Calculated properties

transition-state theory on rev-vdW-DF2//r2SCAN+rVV10 (no better than guessing on published processes) predicts that the initial uptake of tetrakis(tert-butoxo)hafnium after the inhibitor acetylacetone (enol) (100 Pa; a full layer wherever it stays) on pristine W(110) compared with an amorphous Si$_{3}$N$_{4}$ surface carrying 4.3 NH$_{2}$ and 4.3 NH groups per nm² (precursor at 10 Pa) (remark: this method missed its lab check on sticking probabilities; first steps on ideal surfaces, not a film's selectivity; one patch of a glass that a learned potential made; the slab has a lower form; this approach missed its lab check on selectivity; uptake on W(110) may be too high) has an orders of magnitude by which uptake on W(110) is faster than on Si$_{3}$N$_{4}$ at 150 °C of -31.0, an orders of magnitude by which uptake on W(110) is faster than on Si$_{3}$N$_{4}$ at 250 °C of -25.2 and an orders of magnitude by which uptake on W(110) is faster than on Si$_{3}$N$_{4}$ at 350 °C of -21.3.